We ran DFT-r2SCAN on Sc2Zr2NS3 [R3m] and found that its bulk modulus is 143 GPa.